| Compound | Symmetry | System | Theory | Electrical resistivity at 300 K [μΩ·cm] |
|---|---|---|---|---|
| orthorhombic TiNb₂C₂ | Immm, No. 71 | - | DFT-r2SCAN | 24.3 |
| orthorhombic TiNbB₄ | Pmma, No. 51 | 2/2 SL | DFT-r2SCAN | 9.0 |
| monoclinic Ti₂NbGeSi₅ | C2, No. 5 | - | DFT-r2SCAN | 14.2 |
| CaZn4 | I4/mmm | on the lattice of CaAl4 | DFT-r2SCAN | 20.5 |
| orthorhombic ordered TaAs₀.₅P₀.₅ | Pmc2₁, No. 26 | - | DFT-r2SCAN | 50.8 |
| tetragonal MgYZr₂C | P4/mmm, No. 123 | - | DFT-r2SCAN | 46.0 |
| hexagonal HfTiSi | P6̄2m, No. 189 | - | DFT-r2SCAN | 27.7 |
| CoPtSi4 | P4/mmm | at 12 GPa | DFT-r2SCAN | 14.1 |